DFT results

Q: What does r²SCAN on r²SCAN+rVV10 geometries give for the adsorbed product of the step O-Hf(NEtMe)3* → O-Hf(NEtMe)(NMeCHMe)* + HNEtMe (earlier: Hf(NEtMe)4 binds at O-H and loses NEtMe as HNEtMe) on (101) face of alpha-cristobalite SiO2 carrying 4.9 hydroxyls per square nanometre as single silanols (areal coverage of 0.61 per square nanometer) (remark: the product may have lower forms)?
A: The shift of the vacuum level by the adsorbate (relative to the adsorbate-free surface) is -0.11 eV.